First-principles data

The reaction SiCl2(g) + H* → SiHCl2* (insertion in a surface bond) at a surface Si atom on strained Si(001)-2x1:H (+1.5% in-plane, negative for compression) (surface supercell of 2.44 nm²) was studied in r²SCAN+rVV10, where its zero-point correction to Ea from the adsorbed state equals -0.02 eV, its zero-point energy correction to the transition-state energy relative to the separated reactants equals -0.01 eV, its zero-point energy correction to the adsorption energy before reaction equals 0.02 eV and its difference in zero-point energy between the product and the separated reactants (product minus reactants) equals 0.07 eV.